Computed values

Crystal; Symmetry; Theory; Remark; Bulk elastic modulus [GPa]
Hf₄Al₂CN; P3̄m1, #164; PET-OMat-S (machine-learned potential); -; 142
L12 Pt₃Fe; Pm3̄m, #221; SevenNet-0 (machine-learned potential); not the ground state; 262
MnNbP2; P-3m1; PET-OMat-S (machine-learned potential); -; 140
CSi₇; I4̄2m, #121; PET-MAD-S 1.6 (machine-learned potential); -; 107